* ordered MgSn0.5Si0.5N2 in I-4, +2% biaxial strain in (001), no Poisson relaxation: PBE+D3 mean electron effective mass 0.25 electron masses
* Nb1 O8 Rb3 in I-42m: vdW-DF-cx mean electron effective mass 2.05 electron masses